Simulation summary

r²SCAN+U run on FeSeO₄·H₂O in No. 15 finished: magnetic moment = 0.00 Bohr magnetons per atom
r²SCAN+rVV10 run on NiIrBi₆ in No. 12 finished: mean Bader atomic volume of nickel = 15.0 Å^3, mean Bader atomic volume of iridium = 23.7 Å^3, mean Bader atomic volume of bismuth = 30.4 Å^3